DFT results

formula  case  theory  remark  result
adlayer of Cp on W(110)  slab cell with a surface area of 1.14 nm²  r²SCAN+rVV10//rev-vdW-DF2  not checked against measurements  mean formation energy per adsorbate at 0.9 per nm², against CH4(g) and H2(g) 3.92 eV; mean formation energy per adsorbate at 1.8 per nm², against CH4(g) and H2(g) 3.98 eV; mean formation energy per adsorbate at 3.5 per nm², against CH4(g) and H2(g) 3.96 eV
surface-bound Al(CH3) on the mixed Al/Ni-terminated (110) plane of NiAl  slab cell with a surface area of 0.94 nm²  rev-vdW-DF2  not checked against measurements; the surface itself rearranges  mean reaction energy per adsorbate for forming the adlayer from Al(s), CH4(g) and H2(g), at 10.7 nm⁻² 0.22 eV